Within r2SCAN+rVV10, Mn(NO3)2 [Pa-3] is found to have a density of 2.73 g/cm^3, an E_compound − E_competing phases of 115 meV atom⁻¹ and a cohesive energy of 4.08 eV/atom. Experimentally, Mn(NO3)2 (phase not stated) has a density of 2.2 g/cm³.

Within r2SCAN+rVV10, Sc3MoN4 [I-43m] is found to have a density of 5.50 g/cm^3, an E_compound − E_competing phases of -37 meV atom⁻¹ and a cohesive energy of 6.61 eV/atom.

Within r2SCAN+rVV10, monoclinic Li6Ba2Mg [C2/m] is found to have a density of 2.04 g/cm^3, an E_compound − E_competing phases of 26 meV atom⁻¹, a cohesive energy of 1.77 eV/atom and a D(EF) of 0.59 per eV per atom.

Within r2SCANh, Ba24SnGe7O40 [I-4m2] is found to have a density of 6.06 g/cm^3 and an E_compound − E_competing phases of 18 meV atom⁻¹.

Within DFT-PBEsol, Ti3Nb2B6 [Cmmm] is found to have a density of 5.87 g/cm^3, an E_compound − E_competing phases of 1 meV atom⁻¹ and a D(EF) of 0.32 per eV per atom.

Gd2SiI2 [R-3m] was studied in DFT-r2SCAN, where its density equals 5.75 g/cm^3, its E_compound − E_competing phases equals -8 meV atom⁻¹ and its cohesive energy equals 4.34 eV/atom.

Within r2SCAN+rVV10, rhombohedral Ga2SbP [R3m] is found to have a density of 5.03 g/cm^3, an E_compound − E_competing phases of 90 meV atom⁻¹ and a cohesive energy of 3.37 eV/atom.

Within DFT-r2SCAN, Heusler Co2ZrSn [Fm-3m] is found to have a density of 8.87 g/cm^3, an E_compound − E_competing phases of -39 meV atom⁻¹, a cohesive energy of 5.00 eV/atom and a D(EF) of 0.19 per eV per atom. Experimentally, it has a density of 8.99 g/cm³ (AlCu2Mn type, X-ray density).

Ti15WSi16 [Cm] was studied in DFT-r2SCAN, where its density equals 4.79 g/cm^3, its E_compound − E_competing phases equals 18 meV atom⁻¹, its cohesive energy equals 5.53 eV/atom and its D(EF) equals 0.36 per eV per atom.

Within DFT-PBEsol, Zr2GeTe [P63/mmc] is found to have a density of 7.26 g/cm^3, an E_compound − E_competing phases of -1 meV atom⁻¹ and a D(EF) of 0.28 per eV per atom.

HfMoN [P4/nmm] was studied in DFT-r2SCAN, where its density equals 12.15 g/cm^3, its E_compound − E_competing phases equals 35 meV atom⁻¹, its cohesive energy equals 6.87 eV/atom and its D(EF) equals 0.35 per eV per atom.

Within DFT-r2SCAN, monoclinic Al2Se3 [Cc] is found to have a density of 3.84 g/cm^3, an E_compound − E_competing phases of -43 meV atom⁻¹ and a cohesive energy of 3.97 eV/atom. Experimentally, Al2Se3 (Cc) has a density of 3.91 g/cm³ (monoclinic). Experimentally, Al2Se3 (phase not stated) has a cohesive energy of 3.93 eV per atom (heats of formation).

Within r2SCAN+rVV10, tetragonal Ga8SnGeSb4Te2 [P-42m] is found to have a density of 5.50 g/cm^3, an E_compound − E_competing phases of 16 meV atom⁻¹ and a cohesive energy of 3.19 eV/atom.

Within rev-vdW-DF2, orthorhombic AlAsSe3 [Cmc21] is found to have a density of 4.94 g/cm^3 and an E_compound − E_competing phases of 19 meV atom⁻¹.

Within DFT-r2SCAN, hexagonal La3Pd3Cu2 [P-62m] is found to have a density of 8.13 g/cm^3, an E_compound − E_competing phases of 38 meV atom⁻¹, a cohesive energy of 4.60 eV/atom and a D(EF) of 0.47 per eV per atom.

hexagonal Hf3Ru3SiAs2 [P-62m] was studied in DFT-r2SCAN, where its density equals 11.85 g/cm^3, its E_compound − E_competing phases equals -37 meV atom⁻¹, its cohesive energy equals 6.33 eV/atom and its D(EF) equals 0.51 per eV per atom.